Computed values

Q: What does HSE give for the (010) surface of InGaS2Se (Cm) (5.7 Å film)?
A: The calculated E$_{gap}$ is 2.72 eV.

Task: estimate the HSE result for the InPd$_2$Ti$_2$ (100) surface (P4/mbm) (slab thickness = 3.7 Å).
Answer: calculated E$_{gap}$ 0.00 eV

Q: What does HISS give for MoNi$_2$Ru$_2$ (I4mm)?
A: The calculated E$_{gap}$ is 0.00 eV.

Task: estimate the HSE result for Al$_3$InP$_2$Sb$_2$ (Cm).
Answer: calculated E$_{gap}$ 0.95 eV

Q: What does HSE give for the AgPdSn$_4$ (101) surface (P4/mmm) (slab thickness = 11.4 Å)?
A: The calculated E$_{gap}$ is 0.00 eV.

Task: estimate the HSE result for the Ge$_3$Sn (110) surface (I$\bar{4}$2d) (4.2-Å-thick slab passivated with hydrogen).
Answer: calculated E$_{gap}$ 2.34 eV

Q: What does HSE06+D3 give for a sheet of ordered MoS0.5Se0.5Te (No. 8) (number of layers: 3)?
A: The calculated E$_{gap}$ is 1.39 eV.

Q: What does MS-PBEl give for the (010) surface of B5PAs2Sb2 (Imm2) (5.2 Å film)?
A: The calculated E$_{gap}$ is 0.00 eV.

Q: What does HSE give for the (11-20) surface of CaScSe2 (R-3m) (7.9 Å film)?
A: The calculated E$_{gap}$ is 0.00 eV.

Task: estimate the HSE result for the BaClHO (010) surface (Pnma) (slab thickness = 11.9 Å).
Answer: calculated E$_{gap}$ 5.62 eV

Q: What does r²SCAN give for Cu$_2$P$_8$SiSn$_3$Zn$_2$ (C2)?
A: The calculated E$_{gap}$ is 0.00 eV.

Q: What does BEEF-vdW give for AuBa$_2$IO$_2$ (R$\bar{3}$m)?
A: The calculated E$_{gap}$ is 2.54 eV.

Q: What does HISS give for the CoNi$_2$Pd (100) surface (I$\bar{4}$m2) (slab thickness = 7.1 Å)?
A: The calculated E$_{gap}$ is 0.00 eV.

Q: What does GGA-PBEsol give for the (110) surface of BaSrAl2 (Cmcm) (8.8 Å film)?
A: The calculated E$_{gap}$ is 0.00 eV.

Task: estimate the GW (G0W0 from r²SCAN) result for hexagonal BaBr$_2$ (P$\bar{6}$2m).
Answer: calculated E$_{gap}$ 5.82 eV

Q: What does HSE give for the (100) surface of Hg5SeTe4 (I-4) (10.2 Å film)?
A: The calculated E$_{gap}$ is 1.93 eV.

Q: What does r²SCAN give for Li$_2$O$_{12}$RuSc$_2$Ti$_3$ (P1)?
A: The calculated E$_{gap}$ is 0.28 eV.

Q: What does HISS give for Se$_4$SnTa (C2/m)?
A: The calculated E$_{gap}$ is 0.00 eV.

Task: estimate the GGA-PBEsol result for the CuNiPd (110) surface (I4mm) (slab thickness = 7.5 Å).
Answer: calculated E$_{gap}$ 0.00 eV

Task: estimate the PBEsol+DMFT result for a (001) film of AgNiO2 (about 7 Å thick (on the ordered crystal's own axes), with Na for the outermost Ag).
Answer: calculated E$_{gap}$ 0.00 eV

Q: What does HSE give for the La$_4$SSe$_5$ (100) surface (Immm) (slab thickness = 6.5 Å)?
A: The calculated E$_{gap}$ is 0.00 eV.

Q: What does HISS+SOC give for SeTeZr$_2$ (Amm2)?
A: The calculated E$_{gap}$ is 0.00 eV.

Q: What does r²SCAN give for the (001) surface of RuPt2 (I4/mmm) (11.7 Å film)?
A: The calculated E$_{gap}$ is 0.00 eV.

Task: estimate the HSE result for the (11-20) surface of MoNiCu (P-6m2) (4.1 Å film).
Answer: calculated E$_{gap}$ 0.00 eV

Task: estimate the HSE result for the Ca$_5$SrZn$_4$ (110) surface (P4/mmm) (slab thickness = 5.2 Å).
Answer: calculated E$_{gap}$ 0.00 eV

Q: What does r²SCAN give for CsNa2Li3Bi2 (P3m1)?
A: The calculated E$_{gap}$ is 0.32 eV.

Q: What does HSE12s give for CuPt (Pm$\bar{3}$m)?
A: The calculated E$_{gap}$ is 0.00 eV.

Task: estimate the GW (G0W0 from HSE06) result for BaAuNiF6 (C2).
Answer: calculated E$_{gap}$ 5.49 eV

Q: What does LDA give for the In$_2$Mg$_6$N (111) surface (Fm$\bar{3}$m) (slab thickness = 20.4 Å)?
A: The calculated E$_{gap}$ is 0.00 eV.

Q: What does PBEsol+DMFT give for the Fe$_4$Ni$_5$ (010) surface (Immm) (slab thickness = 4.4 Å)?
A: The calculated E$_{gap}$ is 0.00 eV.

Q: What does GGA-PBEsol give for Mg4CdHgZn2Se8 (Pm)?
A: The calculated E$_{gap}$ is 0.85 eV.

Q: What does HSE give for the In$_3$NP$_2$ (110) surface (Cmc2$_1$) (slab thickness = 7.7 Å)?
A: The calculated E$_{gap}$ is 1.83 eV.